{"compound": "Cs2AsBr5", "space_group": "I4mm", "system": "neutral bromine-site vacancy (site 2 of 2), 32 atoms per supercell, pure elements as reference", "method": "PET-OMat-S (machine-learned potential)", "energy of formation [eV]": 1.7}
{"compound": "RhTi", "system": "slab cut parallel to the (001) plane, thickness ~8 Å, Au replacing the outermost Rh atoms", "method": "LDA", "total magnetic moment per atom [μ_B/atom]": 0.1}
{"compound": "Sc4As3Te", "space_group": "P63/mmc", "system": "P substituting for As (site 1 of 2), 1 in 18", "method": "HSE", "substitution energy [eV]": -0.2}
{"compound": "Al2Fe5MnNb4", "space_group": "Amm2", "method": "MS1", "remark": "doubtful: it includes the strain energy of another functional's geometry", "E_mix (ref. Nb2Mn3Al and Nb2Fe3Al, both P63/mmc) [meV/atom]": -17.11}
{"compound": "Ir5Sc4Y", "space_group": "P4/mmm", "system": "(101) surface, film thickness 9.5 Å", "method": "HSE", "work function [eV]": 3.4}
{"compound": "Ti2Al2BaO8", "space_group": "P-3", "system": "(10-11) surface, film thickness 4.1 Å", "method": "GGA-PBEsol", "E_vac − E_CBM [eV]": 2.4}
{"compound": "La3P2S", "space_group": "P-3m1", "system": "(11-20) surface, film thickness 6.3 Å", "method": "r²SCAN", "surface energy per unit area [J/m²]": 1.3}
{"compound": "ordered Ge0.5Si0.5O2", "space_group": "Pmmm", "method": "HSE", "computed bandgap [eV]": 5.3}
{"compound": "FeRuTiGe", "space_group": "F-43m", "system": "neutral titanium-site vacancy, 32-atom simulation cell", "method": "LDA", "remark": "doubtful: the moment doesn't fit the electron count, so bands are partly filled on this k-mesh", "total magnetic moment per cell [Bohr magnetons]": 3.191, "maximum local spin moment [Bohr magnetons]": 0.924}
{"compound": "ordered Hf0.5Zr0.5Ga", "space_group": "I-4m2", "method": "MACE-MPA-0 (machine-learned potential)", "lowest optical phonon frequency at Γ (imaginary shown as negative) [cm⁻¹]": 52.86}
{"compound": "MgZrTa2O8", "space_group": "P2", "system": "P substituting for O (site 2 of 4), 1 in 16", "method": "r²SCAN", "remark": "doubtful: differences from other cells or methods may come from unequal k-meshes, smearings or other settings", "maximum local spin moment [Bohr magnetons]": 0.416}
{"compound": "ordered In0.4Al0.6P0.6Sb0.4", "space_group": "R3m", "system": "(11-20) surface, film thickness 8.3 Å", "method": "HLE16", "ionization energy [eV]": 6.1}
{"compound": "Zr5NO2", "space_group": "C2/c", "method": "r²SCAN", "N(E) within ~0.4 eV of EF [states/eV per atom]": 0.450}
{"compound": "SnTa8", "space_group": "I4/mmm", "method": "r²SCAN+SOC", "volume per atom [Å^3/atom]": 18}
{"compound": "ordered In0.5Ga0.5N", "space_group": "Pmc21", "system": "(010) surface, film thickness 11.6 Å", "method": "r²SCAN", "E_vac − E_CBM [eV]": 4.2}
{"compound": "ordered Hf0.25Zr0.75PdGe", "space_group": "Pm", "method": "r²SCAN+D3(BJ)+SOC", "ΔHf [eV atom⁻¹]": -1.0}